DFT results

[ωB97M-V//r2SCAN+rVV10] adsorbed SiH2Cl2 on an unsupported WS2 monolayer, molecular adsorption, coverage 0.72 nm⁻² (remark: not checked against measurements): E_ad (negative values indicate attraction to the surface) = -0.40 eV
[r2SCAN+rVV10] C2H2 on clean Rh(111), molecular adsorption, coverage 1.01 nm⁻² (remark: this method missed its lab check): E_ad (negative values indicate attraction to the surface) = -3.10 eV